Formula & Space group & System & Theory & Remark & Result \\
\hline
β-Si$_3$N$_4$(0001) terminated with 6.0 NH$_2$/nm² and 6.0 NH/nm² & - & etch step (*N)2SiF2 + Cl2(g) → (*N)SiClF2 + *NCl (Cl2 breaking the Si-N back bond; once the site has reacted with 1 HF; the site also has a dative bond to *NH2), 1.50 nm² supercell & ωB97M-V//r2SCAN+rVV10 & not checked against measurements & adsorption energy of the unreacted molecule (negative = exothermic) -0.20 eV; ΔE$_{rxn}$ (separated reactants → product) 0.64 eV \\
zincblende AlN with 58.3% Sc cation substitution & - & fully relaxed, single Sc$_{28}$Al$_{20}$N$_{48}$ SQS & HSE06 on r2SCAN+rVV10 geometries & not checked against measurements & energy relative to the rock salt phase 225.5 meV per formula unit \\
α-quartz SiO$_2$(0001) surface at a geminal hydroxyl coverage of 9.7 nm⁻² & - & C atom (in C12H33HfN4; bonded to 3 H and N; 1.6 Å above the adsorbate-free surface's top heavy atom; one of 2 alike) of reacted Hf(NEtMe)4 (turned into C12H33HfN4 (with H from the slab, on O)), adsorbate coverage of 0.70 per nm² & PBEsol ΔSCF on r2SCAN+rVV10 geometries & its lab check passed, but had no case like this; other products may be lower & C 1s XPS binding energy referred to the vacuum level of the surface before adsorption and calibrated to a single measured peak 290.10 eV \\
InGaZnO$_4$ & P2/m & Co$_{i}$ diffusion, with its cations ordered, path: the lowest for long-range travel along one line, charge +2 & DFT (PBEsol) & not checked against measurements & migration barrier 0.33 eV \\
the reaction AlH(N(CH3)2)* → Al(N(CH3)2)* + H* on Al-terminated Al3Ta(110) & - & - & optB88-vdW//rev-vdW-DF2 & the same calculation in rev-vdW-DF2 missed its lab check; the top lies below the separated reactants or products & transition-state energy relative to the adsorbed reactant 0.76 eV \\
gas-phase dissociative ionization e⁻ + TiF4(thf) → TiF3(thf)⁺ + F + 2 e⁻ & - & thf: tetrahydrofuran & ωB97M-V//ωB97X-D3(BJ) & not checked against measurements & thermochemical threshold at 0 K 12.07 eV \\
Al(acac) adsorbed on Rh(111) & - & acac: acetylacetonate & optB88-vdW//rev-vdW-DF2 & the same calculation in rev-vdW-DF2 missed its lab check & E$_f$ (vs. Al(s), CH$_4$(g), H$_2$O(g), H$_2$(g)) 1.42 eV \\
LaF$_3$(0001) surface & - & reaction La* + 3 F* + 2 iPrOH(g) → La vacancy + LaF(OiPr)2(g) + 2 HF(g) at a top La atom (originally bonded to 9 F), 1.33 nm² supercell & ωB97M-V//r2SCAN+rVV10 & r2SCAN+rVV10 missed its lab check on which materials etch & energy change of the overall reaction per etched atom 7.77 eV \\